Computed values

Formula  Space group  lab value  Method  Energy of formation [eV per atom]
AgTaTe3  Cmcm  -  r²SCAN+rVV10  -0.3
BiHf4Y  Cmcm  -  DFT-r2SCAN  -0.3
AcN2Zr  R-3m  -  DFT-r2SCAN  -1.5
Na3TaI2F6  P-1  -  r²SCAN+rVV10  -2.8
Pb5Sn4Te10  P4/m  -  DFT-r2SCAN  -0.3
IrLaSb  Pnma  -  r²SCAN+rVV10  -1.0
Fe2P2Tl  I4/mmm  -  DFT-r2SCAN  -0.2
FrPaO3  Pm-3m  -  r²SCAN+rVV10  -3.3
CuKNa2O2  I4mm  -  r²SCAN+rVV10  -1.2
LaSiZr  I4/mmm  -  r²SCAN+rVV10  -0.7
LiMgCl3  C2/m  -  r²SCAN+rVV10  -2.2
B6Ba3Rh7  F222  -  DFT-r2SCAN  -0.5
InNO4  Pcca  -  r²SCAN+rVV10  -0.9
BiIO6  R3  -  optB86b-vdW  -0.4
CoFeP4  P21/c  -  DFT-r2SCAN  -0.5
Pd2PtSn3  P63/mcm  -  DFT-r2SCAN  -0.5
Cu2S9Zn8  P3m1  -  DFT-r2SCAN  -0.8
Bi4CaTh  Cmcm  -  r²SCAN+rVV10  -0.7
BeKPS4  I-4  -  r²SCAN+rVV10  -0.9
Al6Cr  Cmcm  -  DFT-r2SCAN  0.0
CaMg2PdSi  I4/mmm  -  DFT-r2SCAN  -0.5
Ac2O4Zn  I4/mmm  -  DFT-r2SCAN  -3.0
Be14HgS15  I-4  -  DFT-r2SCAN  -1.1
Ba4Bi2O11Sb2  Pm  -  DFT-r2SCAN  -2.2
stibioclaudetite (SbAsO3)  P21/c  -  rev-vdW-DF2  -1.3
KPrTe2  R-3m  -  r²SCAN+rVV10  -1.7
S4Sn3Sr  Cm  -  DFT-r2SCAN  -1.0
ThCr2Si2-type Co2LaSi2  -  -  DFT-PBE  -0.7
BrF5Pb3  R3m  -  DFT-r2SCAN  -2.3
rock-salt BaO  Fm-3m  formation enthalpy -553.5 kJ/mol, or -2.868 eV/atom (NaCl type, 298 K)  r²SCAN+rVV10  -2.8
CaHNiSi  P4/nmm  -  r²SCAN+rVV10  -0.6
GeLaRu  P4/nmm  -  DFT-r2SCAN  -0.7